N substituting for O, with H added, near the a-SiO$_{2}$/a-InGaZnO$_{4}$ interface (6.5 Å into the a-InGaZnO$_{4}$ from interface 1) was studied in TASK (remark: one site in one model; shallow levels aren't counted; the passivant doesn't stay bonded at the defect; includes a wider rearrangement of the stack; a more oxidized form may be more stable), where its stable charge state at the VBM of amorphous InGaZnO$_{4}$ equals 6 e and its stable charge state with the Fermi level at the conduction band minimum of a-InGaZnO$_{4}$ equals 0.00 e.